formula  case  method  remark  intensity-weighted average harmonic wavenumber [1/cm]  harmonic frequency ω of the deuterated analog (D for H) [1/cm]
hydroxylated (101) face of α-cristobalite SiO2 with 4.9 OH nm⁻² present as single silanols  band of the O-H stretch of weakly hydrogen-bonded OH bonded to Si (the lower in wavenumber of 2 such; 3 modes per cell) at the reacting site before the step O-SiMe3* + Al2Me6 → O-Al2Me5* + SiMe4 (earlier: SiMe3(NMe2) binds at O-H and loses NMe2 as HNMe2), cell covering 1.6 square nanometres  r2SCAN+rVV10  such values missed their lab check in r2SCAN+rVV10  3692  2689